* Ti3Au4Al [I4/mmm], (100) surface, 4.4 Å film: DFT-r2SCAN electron work function 4.44 eV
* NaGeBiTe3 [P3m1, No. 156], neutral interstitial germanium (Ge_{i}), supercell size: 24 atoms: DFT-HSE06 computed largest gap near EF 0.447 eV, computed E_gap (HOMO-LUMO) 0.000 eV
* delafossite AgInO2 [R-3m], Zr substituting for In, 1 in 7: r2SCAN+SOC substitutional energy -4.30 eV
* Ir2NiCu2Al3 [Cmm2], neutral Ir-on-Cu antisite, 32-atom cell, from the pure elements: DFT-HSE06 (remark: doubtful: it includes the strain energy of another functional's geometry) ΔEf -0.19 eV